We ran Stillinger-Weber (force field) on GaN (+2.25% shear strain between [1-100] and [11-20]) and found that its lowest zone-center optical phonon frequency (negative if imaginary) is 170.9 cm-1. When rhombohedral CuGePSe (R3m) (on the lattice of CuGePS) is calculated with DFT-r2SCAN, the lowest zone-center optical phonon frequency (negative if imaginary) is 52.51 cm-1. We ran PET-MAD-S 1.6 (machine-learned potential) on monoclinic HfNbSi4C6 (Cm) and found that its lowest zone-center optical phonon frequency (negative if imaginary) is 134.6 cm-1. We ran DFT-r2SCAN on trigonal Zr4Si2CN (P-3m1) (on the lattice of Ti4Si2CN) and found that its lowest zone-center optical phonon frequency (negative if imaginary) is 119.3 cm-1. We ran DFT-r2SCAN on cubic ZrNbV4 (F-43m) and found that its lowest zone-center optical phonon frequency (negative if imaginary) is 154.2 cm-1. When tetragonal Ba2HfS4 (I4/mmm) is calculated with DFT-PBEsol, the lowest zone-center optical phonon frequency (negative if imaginary) is 45.86 cm-1. We ran DFT-PBEsol on NbAs2 (C2/m) (+3% biaxial strain in the (100) plane) and found that its lowest zone-center optical phonon frequency (negative if imaginary) is 121.1 cm-1. We ran DFT-r2SCAN on fergusonite LuNbO4 (C2/c) (+1.6% uniaxial strain along [100]) and found that its lowest zone-center optical phonon frequency (negative if imaginary) is 111.5 cm-1, its average ε∞ is 4.600 and its directionally averaged long-wavelength refractive index is 2.145. When tetragonal Rh5Zn (P4/mmm) (+1.6% biaxial strain in the (001) plane) is calculated with DFT-PBEsol, the lowest zone-center optical phonon frequency (negative if imaginary) is 93.82 cm-1. When trigonal KLiBe2Bi2 (P-3m1) is calculated with PET-MAD-S 1.6 (machine-learned potential), the lowest zone-center optical phonon frequency (negative if imaginary) is 38.95 cm-1. When orthorhombic CsRb3Cu2O4 (Amm2) is calculated with DFT-PBEsol, the lowest zone-center optical phonon frequency (negative if imaginary) is 44.76 cm-1. We ran DFT-r2SCAN on hexagonal Ni3InSn2 (P6/mmm) (-3% biaxial strain in the (0001) plane) and found that its lowest zone-center optical phonon frequency (negative if imaginary) is 80.51 cm-1.